DFT results

Q: What does r2SCAN meta-GGA give for Ta3AlB4 in Pmmm, #47?
A: The reflectance (450 nm) is 54 %, the reflectance (550 nm) is 52 %, the reflectance (633 nm) is 51 % and the reflectance (650 nm) is 50 %.

Q: What does r2SCAN meta-GGA give for ordered Mg0.75Zn0.25Ag in I4/mmm, #139?
A: The reflectance (450 nm) is 76 %, the reflectance (550 nm) is 60 %, the reflectance (633 nm) is 59 % and the reflectance (650 nm) is 62 %.

Task: estimate the r2SCAN meta-GGA result for TaNb4Ni4P4 in I4/m, #87.
Answer: reflectance (450 nm) 50 %, reflectance (550 nm) 51 %, reflectance (633 nm) 53 % and reflectance (650 nm) 53 %

Task: estimate the r2SCAN meta-GGA result for Sc4Pd2PtAg in R-3m, #166.
Answer: reflectance (450 nm) 25 %, reflectance (550 nm) 41 %, reflectance (633 nm) 59 % and reflectance (650 nm) 61 %

Task: estimate the r2SCAN meta-GGA result for Hf2ZnGe in P2_1/m, #11.
Answer: reflectance (450 nm) 40 %, reflectance (550 nm) 44 %, reflectance (633 nm) 43 % and reflectance (650 nm) 43 %

Q: What does r2SCAN meta-GGA give for La5Rh2Ga5 in C2/m, #12?
A: The reflectance (450 nm) is 51 %, the reflectance (550 nm) is 53 %, the reflectance (633 nm) is 56 % and the reflectance (650 nm) is 57 %.

Q: What does r2SCAN meta-GGA give for BaPd5Sn3 in Cmcm?
A: The reflectance (450 nm) is 50 %, the reflectance (550 nm) is 57 %, the reflectance (633 nm) is 59 % and the reflectance (650 nm) is 59 %.

Task: estimate the r2SCAN meta-GGA result for ZrNb7 in R-3m, #166.
Answer: reflectance (450 nm) 56 %, reflectance (550 nm) 51 %, reflectance (633 nm) 55 % and reflectance (650 nm) 57 %

Q: What does r2SCAN meta-GGA give for ordered SrCu2Ge0.5Si1.5 in P-4m2, #115?
A: The reflectance (450 nm) is 28 %, the reflectance (550 nm) is 52 %, the reflectance (633 nm) is 65 % and the reflectance (650 nm) is 66 %.

Task: estimate the r2SCAN meta-GGA result for LaMg2GaSi in I4mm, #107.
Answer: reflectance (450 nm) 52 %, reflectance (550 nm) 51 %, reflectance (633 nm) 52 % and reflectance (650 nm) 52 %

Task: estimate the r2SCAN meta-GGA result for MgRh2Al in Fm-3m.
Answer: reflectance (450 nm) 47 %, reflectance (550 nm) 52 %, reflectance (633 nm) 55 % and reflectance (650 nm) 55 %

Task: estimate the r2SCAN meta-GGA result for Sr3Zn4Ge4 in Immm, #71.
Answer: reflectance (450 nm) 54 %, reflectance (550 nm) 48 %, reflectance (633 nm) 44 % and reflectance (650 nm) 43 %